Q: What does rev-vdW-DF2 give for the reaction Ni(tmeda)(CH3)Cl* + H* → Ni(tmeda)Cl* + CH4* on Al/Ni-terminated NiAl(110) (tmeda: tetramethylethylenediamine)?
A: The transition-state Ni–C bond length for the bond being broken is 2.09 Å, the C–H distance in the transition state, forming bond is 1.58 Å, the ν‡ (magnitude of the imaginary frequency, fixed slab) is 903 1/cm, the net Bader charge of the adsorbate at the transition state is -0.98 e and the ZPE correction to the forward barrier is 0.02 eV.

Q: What does rev-vdW-DF2 give for the reaction Ni(cyclo[CCHCHCHCH])* → Ni* + cyclo[CCHCHCHCH]* on Ni-terminated δ-Ni2Si(100) (axes b < a < c) (remark: the saddle has no imaginary mode on a rigid slab)?
A: The transition-state Ni–C bond length for the bond being broken is 3.31 Å, the net Bader charge of the adsorbate at the transition state is -0.62 e and the ZPE correction to the forward barrier is 0.02 eV.

Task: estimate the rev-vdW-DF2 result for the reaction Ni(CH2CHCH2)* → Ni* + CH2CHCH2* on Si-terminated NiSi2(111) (remark: the saddle is mainly another motion than the bond's breaking).
Answer: transition-state Ni–C bond length for the bond being broken 2.02 Å, ν‡ (magnitude of the imaginary frequency, fixed slab) 19 1/cm, net Bader charge of the adsorbate at the transition state -0.58 e and ZPE correction to the forward barrier -0.02 eV

Q: What does rev-vdW-DF2 give for the reaction NiCp(NO)* → Ni(NO)* + (Cp)* on Ni/Si-terminated NiSi(111) (remark: DFT didn't follow the whole path)?
A: The transition-state Ni–C bond length for the bond being broken is 2.55 Å, the ν‡ (magnitude of the imaginary frequency, fixed slab) is 68 1/cm, the net Bader charge of the adsorbate at the transition state is -2.04 e and the ZPE correction to the forward barrier is -0.07 eV.

Task: estimate the rev-vdW-DF2 result for Ni(cyclo-CCHCHCHCH)(NO)* → Ni(NO)* + cyclo-CCHCHCHCH* on Ni(111) (remark: close to its periodic image, so may depend on the cell's size).
Answer: transition-state Ni–C bond length for the bond being broken 3.39 Å, ν‡ (magnitude of the imaginary frequency, fixed slab) 28 1/cm, net Bader charge of the adsorbate at the transition state -1.02 e and ZPE correction to the forward barrier -0.02 eV